Computed values

PBEsol predicts that RuWMoO8 (Cm) has an average DOS within approximately ±0.4 eV of the Fermi level of 0.251 states/eV per atom.
PBEsol gives Co$_2$NiIn$_3$ (I4/mmm) (I4/mmm configuration, 56% heteroatomic pairs) an average DOS within approximately ±0.4 eV of the Fermi level of 0.719 states/eV per atom, a spin polarisation near the Fermi level of -16.07 %, a largest on-site spin moment of 0.664 μB and a ΔE vs. P4/mmm order of 2.935 meV per atom.